DFT results

crystal, symmetry, theory, remark, net magnetic moment μ [μ_B/atom], observed
spinel MnFe2O4, Fd-3m, r2SCAN, -, 0.71, saturation moment per atom 0.714 μB (spinel)
tetragonal CdAg2I4, I-42m, r2SCAN+rVV10, -, 0.00, -
HgNaKTe2, P3m1, r2SCAN, -, 0.00, -
PbTl4Na3, I-42d, r2SCAN, -, 0.00, -
Sr2SeI2, P-3m1, vdW-DF3-opt2, -, 0.00, -
scheelite NbLaO4, -, HSE06, -, 0.00, -
HfCrScO5, Cmc2_1, PBE, -, 0.00, -
HfFeTe, P-3m1, r2SCAN+rVV10, the magnetic order is undecided, 0.00, -
VRbF3, R-3m, r2SCAN+rVV10, -, 0.00, -
CsOH·2H2O, P4mm, r2SCAN+rVV10, -, 0.00, -
Fe4N3, Pm-3m, r2SCAN, -, 1.82, -
Ga3Y2Ge, Pmm2, r2SCAN, -, 0.00, -
AuAg2Ba3P3, Cmcm, r2SCAN+rVV10, -, 0.00, -
CsCoAlF6, C2/m, r2SCAN+U, -, 0.00, -
Sc2Li3P3, R-3m, r2SCAN, -, 0.00, -
Ca3C6ICl5, R3m, r2SCAN+rVV10, -, 0.00, -